We ran HSE06 on Mg3Pt2Au in P4/mmm (+1.5% biaxial strain in the (110) plane) and found that its softest optical mode frequency at q = 0 (negative if unstable) is 53.36 cm⁻¹.

We ran r2SCAN on BaSb in P-6m2, No. 187 (remark: without LO-TO splitting) and found that its highest Γ-point phonon frequency is 139 cm⁻¹.

When HfAg5 in P4/mmm, No. 123 is calculated with vdW-DF2, the atomic volume is 20.5 A^3/atom.

When ordered Mg0.25Cd0.25Zn0.5Te0.25S0.75 in Cm, No. 8 is calculated with PBEsol, the ΔE_f is -0.78 eV atom⁻¹.

When PbAgBi in P63mc is calculated with PBEsol, the near-Fermi-level density of states (DOS, window half-width ≈ 0.2 eV) is 0.301 states/eV per atom, the Hill shear modulus is 12.62 GPa, the Young's modulus E in the Hill approximation is 35.04 GPa, the stiffness matrix element C11 is 74.58 GPa, the stiffness matrix element C12 is 58.74 GPa and the stiffness matrix element C13 is 44.07 GPa.

We ran HISS on Sc2Ag3 in I4/mmm, No. 139 and found that its near-Fermi-level density of states (DOS, window half-width ≈ 0.2 eV) is 0.392 states/eV per atom.

When Pt2B in P4/mmm, No. 123 is calculated with HSE06, the near-Fermi-level density of states (DOS, window half-width ≈ 0.4 eV) is 0.225 states/eV per atom, the Hill shear modulus is 81.61 GPa, the Young's modulus E in the Hill approximation is 223.2 GPa, the largest normal-mode wavenumber at the simulation cell's Brillouin-zone center is 279.9 cm⁻¹ and the Poisson's ratio (Voigt–Reuss–Hill average) is 0.367.

We ran PET-OMAD-S (machine-learned potential) on BaB2SnO6 in R-3 (-0.5% biaxial strain in the (0001) plane) and found that its atomic volume is 12.9 A^3/atom.

When InGe2 in C2/m, No. 12 is calculated with HSE06 (remark: doubtful), the softest optical mode frequency at q = 0 (negative if unstable) is 50.69 cm⁻¹.

When AgLi2PS4 in I-42m, No. 121 is calculated with r2SCAN, the atomic volume is 19.9 A^3/atom.

When TiPtAl2 in P4/mmm, No. 123 is calculated with r2SCAN (remark: doubtful), the unscreened plasma energy averaged over polarisation directions is 3.725 eV and the bare in-plane plasma frequency ω_p,ab is 3.394 eV.

When ZrAgAl2 in P4/mmm, No. 123 (on the lattice of ZrCuAl2) is calculated with PBEsol, the near-Fermi-level density of states (DOS, window half-width ≈ 0.2 eV) is 0.388 states/eV per atom, the average electron speed at the Fermi level is 5.809 10⁵ m/s, the unscreened plasma energy averaged over polarisation directions is 4.974 eV, the bare in-plane plasma frequency ω_p,ab is 4.693 eV, the bare c-axis plasma frequency ω_p,c is 5.493 eV and the product of resistivity and electron mean free path, averaged over directions is 13.55 10⁻¹⁶ Ω m².

When HfMoSi2C4 in P3m1 (-1% biaxial strain in the (0001) plane) is calculated with HSE06, the E_strain is 3.375 meV per atom and the half-trace of the in-plane stress tensor (compression negative) is -4.437 GPa.

We ran PBEsol on ordered LaSn0.25Ge0.75 in Cm, No. 8 and found that its aggregate compressional wave velocity V_P is 4.160 km s⁻¹, its isotropic aggregate V_S is 2.359 km s⁻¹ and its elastic-constant Debye temperature T_D is 259.4 K.

We ran MACE-MPA-0 (machine-learned potential) on Pb4PtS4Se in R-3m, No. 166 and found that its atomic volume is 24.8 A^3/atom.

We ran HSE06 on Mg3BN3 in P4/mmm, No. 123 (at 16 GPa) and found that its calculated VBM–CBM gap is 1.28 eV.

When YInAl2N4 in I-4, No. 82 (+4.5% biaxial strain in the (001) plane) is calculated with B3PW91, the calculated smallest direct gap is 3.267 eV, the E_strain is 17.19 meV per atom and the half-trace of the in-plane stress tensor (compression negative) is 4.083 GPa.

When In4AlP5 in Imm2 is calculated with PBEsol, the B_0 is 70 GPa.

We ran HSE06 on LiScAlBiO6 in R3, No. 146 (+1.5% uniaxial strain along [1-100]) and found that its calculated VBM–CBM gap is 2.73 eV.

When K2Li4AsSb in Pmm2 is calculated with WC, the directional harmonic mean hole mass ⟨1/m_h*⟩⁻¹ is 0.331 m₀.

We ran r2SCAN on MgZn5O6 in P31m, No. 157 and found that its mixing enthalpy with respect to P63mc ZnO and P63mc MgO is -3.228 meV per atom.

We ran r2SCAN on frohbergite (FeTe2) (at 4.5 GPa) and found that its B_0 is 120 GPa.

When Sc2S3 in C2/m, No. 12 is calculated with PET-OMAD-S (machine-learned potential), the B_0 is 58 GPa.

When SnGeO4 in I-4m2 (+2% biaxial strain in the (001) plane) is calculated with PET-OMAD-S (machine-learned potential), the atomic volume is 12.4 A^3/atom.